(11-20)-oriented ZrPdAg surface in P6_3/mmc, #194, thickness t = 9.4 Å by LDA (remark: doubtful: it includes the strain energy of another functional's geometry) -> specific surface energy 1.82 J m⁻²
(001)-oriented Pd5Se2 surface in C2/c, #15, thickness t = 8.2 Å by r2SCAN -> specific surface energy 0.89 J m⁻²
(100)-oriented Pt4Pd3 surface in Immm, #71, thickness t = 5.5 Å by MACE-MPA-0 (machine-learned potential) -> specific surface energy 1.88 J m⁻²
Hg3Zn2Te5 in Imm2, (100) surface, 8.9 Å film by MS-B86bl (remark: doubtful: it includes the strain energy of another functional's geometry) -> specific surface energy 0.10 J m⁻²